Computed values

orthorhombic AgAu3In4O8 (space group Imm2)
functional: LDA
calculated VBM–CBM gap: 0.00 eV

trigonal Ni3CuAl2 (space group P3m1), (11-20)-plane biaxial strain: +1.2%
functional: HISS
calculated VBM–CBM gap: 0.00 eV